Calculated properties

## monoclinic ZrO₂, diffusion of interstitial copper, 1+ charge state
HSE06 hybrid DFT results
barrier to migration along the (1 0 0) plane: 1.68 eV

## K₂CuAs (Cmcm, orthorhombic), copper diffusion via vacancies, ion charge: 1, path: the easiest
r²SCAN+rVV10 on a learned potential's paths results
migration energy: 1.28 eV